DFT results

N12 predicts that the (010) facet of monoclinic Cu₂CdGeSeTe₃ (space group Cm) (12.8 Å film) (remark: doubtful: it includes the strain energy of another functional's geometry) has a specific surface energy of 0.37 J/m².

r2SCAN+D3(BJ) predicts that trigonal RbLiGeF₆ (space group P312) has an atomic volume of 15.2 Å3/atom.

DFT-LDA predicts that a 2D form of monoclinic HfPtS₃Se (space group Pm) (1 layer) has an electron band mass of 0.38 m_0.

HISS gives tetragonal ordered CaY₂Al₀.₅Ga₀.₅O (space group I4/mmm) a K_0 of 81 GPa.

r2SCAN+SOC gives the point defect La_Sr in orthorhombic Sr₂CuO₃ (space group Immm) (1 in 10) (remark: doubtful: it includes the strain energy of another functional's geometry) a substitutional energy of -1.65 eV.

r²SCAN predicts that the (100) facet of tetragonal BaNiSi (space group P4/nmm) (12.0 Å film) has an average nearest-neighbor distance of 2.558 Å, a film thickness (nucleus to nucleus) of 10.52 Å and a shortest interatomic contact of 2.206 Å.

r2SCAN+SOC predicts that Ru5CoAl6 (space group P4/mmm) has an electronic DOS in a window of about ±0.4 eV centered on the Fermi energy of 0.672 states/eV per atom.

r2SCAN+D3(BJ)-ATM predicts that the point defect Br_Se (next to 2 Hf and 1 Ti) in monoclinic ordered Hf₀.₇₅Ti₀.₂₅S₁.₂₅Se₀.₇₅ (space group Cm) (1 in 9) has a substitutional energy of -0.56 eV.

HSE gives the (111) facet of cubic Mg₆In₂N (space group Fm3̄m) (5.1 Å film) (remark: doubtful) a work function φ of 3.93 eV.

GGA-PBEsol gives tetragonal Co₂PdAl₃ (space group P4/mmm) (remark: without LO-TO splitting) a maximum zone-center phonon frequency (no LO-TO splitting) of 387 cm^-1.

SevenNet-l3i5 (machine-learned potential) predicts that tetragonal CoPd₃Ni₄ (space group I4/mmm) has a Hill shear modulus of 64.61 GPa, a Young's modulus (Voigt–Reuss–Hill average) of 174.5 GPa, a C11 of 254.6 GPa, a C12 of 153.8 GPa, a C13 of 173.4 GPa and a C33 of 234.8 GPa.

HSE gives the (11-20) surface of TiNiAl2 (space group P3m1) (8.4 Å film) a calculated electronic band gap of 0.00 eV.

MS-B86bl gives monoclinic Cu₄TiGeSe₆ (space group Cm) (remark: doubtful: it includes the strain energy of another functional's geometry) a ΔE_f of -0.32 eV per atom.

r2SCAN+rVV10 predicts that a sheet of NbWTe4 (space group Cm) (1 layer) has a work function φ of 5.12 eV.

MVS gives the point defect Nbᵢ× in trigonal K₂NbCl₆ (space group P3̄m1) (27-atom cell) an electronic DOS in a window of about ±0.4 eV centered on the Fermi energy of 0.570 states/eV per atom.

r²SCAN predicts that the (010) facet of orthorhombic ordered CsCuS₀.₅Se₀.₅ (space group Amm2) (5.4 Å film) has a specific surface energy of 0.22 J/m².